Computed values

Task: estimate the GGA-PBEsol result for Ga7Al in P-6m2.
Answer: lowest optical-branch frequency at the BZ center (negative for an imaginary mode) 35.64 cm-1